GGA-PBEsol predicts that tetragonal Mg2PdZn (space group P4/mmm) ([110] axis strained uniaxially by -2%) has a lowest q = 0 optical phonon frequency ν_opt (minus sign if imaginary) of 104.2 cm-1. GGA-PBE predicts that wurtzite BP (space group P63mc) (biaxially strained by -1% in the (0001) plane) has a static k value of 9.2. Measurements on unstrained BP (phase not stated) find a static permittivity of 11 (zero frequency).